Within r²SCAN, a (101̄0)-oriented surface of Ba3 Mn1 O6 Sb2 in P3̄m1 (10.0 Å film) is found to have an E_vac − E_CBM of 2.2 eV.
Within HSE06, a (001)-oriented surface of Ba1 Se3 Si1 in C2/m (10.7 Å film) is found to have an E_vac − E_CBM of 2.3 eV.
A (110)-oriented surface of Al₂Se₃ (aluminum selenide) in Imm2 (18.1 Å film) was studied in BLYP, where its E_vac − E_CBM equals 3.6 eV.
Within HSE06, the (010) surface of InAl2AsSb2 in Imm2 (12.9 Å film) is found to have an E_vac − E_CBM of 4.0 eV.
A (010)-oriented surface of ZnBi₂F₈ (zinc bismuth fluoride) in C2/m (3.7 Å film) was studied in HISS, where its E_vac − E_CBM equals 3.0 eV.
The (11-20) surface of In2O3 in R-3 (5.5 Å film) was studied in PBEsol, where its E_vac − E_CBM equals 5.4 eV. In experiments on In2O3 (Ia-3), the electron affinity is 4.5 eV.
Within r2SCAN+D4, a 2D sheet of MgTe (magnesium telluride) in R3̄m (1 layer) is found to have an E_vac − E_CBM of 2.8 eV.
The (010) surface of SrO2 in Immm (10.9 Å film) was studied in PBEsol, where its E_vac − E_CBM equals 2.3 eV.
The (100) surface of Cu2InAlTe4 in I-42m (15.2 Å film) was studied in WC, where its E_vac − E_CBM equals 3.7 eV.
A (001)-oriented surface of CsInBr₂ (cesium indium bromide) in C2/c (6.7 Å film) was studied in PBEsol, where its E_vac − E_CBM equals 2.0 eV.
A (010)-oriented surface of Ag2 As1 S4 Tl1 in I222 (10.1 Å film) was studied in PBEsol, where its E_vac − E_CBM equals 4.4 eV.
Within r2SCAN+rVV10, a sheet of AuInTe2 in Pccm (4 layers) is found to have an E_vac − E_CBM of 4.6 eV.
A (112̄0)-oriented surface of RbCdInCl₆ (rubidium cadmium indium chloride) in P312 (13.3 Å film) was studied in PBEsol, where its E_vac − E_CBM equals 4.1 eV.
A (010)-oriented surface of Al1 Ba2 P1 Si1 in P2₁/m (4.3 Å film) was studied in HSE12, where its E_vac − E_CBM equals 1.3 eV.
A (001)-oriented surface of BeP₂ (beryllium phosphide) in P4₁2₁2 (12.7 Å film) was studied in r²SCAN, where its E_vac − E_CBM equals 4.0 eV.
Within HSEsol, a (001)-oriented surface of RbBeF₃ (rubidium beryllium fluoride) in P2₁2₁2₁ (18.8 Å film) is found to have an E_vac − E_CBM of 0.5 eV.